DFT results

We ran PET-OMat-S (machine-learned potential) on InGa2As3 [Imm2] (at 2 GPa) and found that its volume is 24.8 Å³ per atom.
When Hf2SiN4 [Fd-3m] (in the unit cell of Ge2SiN4) is calculated with DFT-PBEsol, the bulk modulus K is 524 GPa.